Within DFT-PBEsol, tetragonal PdPtScZn (space group I-4m2) is found to have a computed band gap of 0.00 eV.
Within DFT-PBEsol, tetragonal LuScSe4 (space group P4mm) (1 + 1 superlattice) is found to have a computed band gap of 0.00 eV.
Within HISS, cubic OPb3Sn (space group Pm-3m) is found to have a computed band gap of 0.00 eV.
monoclinic ordered Ba0.5Ca0.5Se0.5Te0.5 (space group P21/m) was studied in DFT-HSE06, where its computed band gap equals 2.28 eV.
Within vdW-DF-cx, trigonal ordered Hg0.75Zn0.25Se0.25S0.25Te0.5 (space group P3m1) (1 + 1 superlattice) is found to have a computed band gap of 0.00 eV.
Within SCAN, tetragonal In4PbSnSr2Zn2 (space group P4mm) (1 + 1 superlattice) is found to have a computed band gap of 0.00 eV.
Within HSE12, Au2Ga (space group Pnma) is found to have a computed band gap of 0.00 eV.
Within DFT-r2SCAN, trigonal AsCo2PTi (space group P-3m1) (2 + 2 superlattice) is found to have a computed band gap of 0.00 eV.
orthorhombic CaPb2Se3 (space group Immm) was studied in DFT-HSE06, where its computed band gap equals 1.65 eV.
Within DFT (LDA), Rb2ZrI6 (space group Fm-3m) is found to have a computed band gap of 1.66 eV.
Within DFT-PBEsol, MgCrN2 (space group P63/mmc) (remark: doubtful: the gap is so narrow that the bands may be crossed or inverted) is found to have a computed band gap of 0.06 eV.
rhombohedral ordered Na0.5Li0.5TaO3 (space group R3) (2 + 2 superlattice) was studied in CAM-B3LYP, where its computed band gap equals 8.07 eV.
Within DFT-PBEsol, MgLa2C2 (space group I4/mmm) is found to have a computed band gap of 0.00 eV.
orthorhombic ordered BaSe0.25S0.25Te0.5 (space group Pmm2) was studied in r2SCAN0, where its computed band gap equals 3.26 eV.
Within DFT-HSE06, zinc-blende Si0.5Ge0.5 is found to have a computed band gap of 1.13 eV. Measurements on Si0.5Ge0.5 (alloy, amorphous) find an optical gap of 1.45 eV (film, hydrogenated a-Si,Ge:H, about 50 at.% Ge, glow discharge, Tauc plot).
Within DFT-HSE06, orthorhombic Ir5Ta3Ti3W (space group Cmm2) (1 + 1 superlattice) is found to have a computed band gap of 0.00 eV.